Q: What does r2SCAN+rVV10 give for CuAuAs2Te2 (space group Cc) (temperature: 300)?
A: The κL along the highest-κ direction at 300 K (r2SCAN, BTE) is 2.55 W/m·K, the mean κ_lat at 300 K with no phonon–isotope scattering (r2SCAN phonon BTE) is 1.92 W/m·K, the four-phonon scattering rate of heat-carrying phonons normalized to their total rate at 300 K (Boltzmann equation, r2SCAN functional) is 11.8 %, the phonon mean free path at 50% cumulative lattice thermal conductivity at 300 K (BTE, r2SCAN) is 41.7 nm, the lattice thermal conductivity along the a axis at 300 K from the Boltzmann transport equation with r2SCAN is 2.54 W/m·K and the lattice contribution to the thermal conductivity along b at 300 K (Boltzmann transport, r2SCAN meta-GGA) is 1.08 W/m·K.

Task: estimate the r2SCAN, with independent particles result for Pd3Ba3NaSi20 (space group Pm-3n, cubic).
Answer: optical constant k of the film at 365 nm 2.48 and real part of the film's complex refractive index at 365 nm 3.15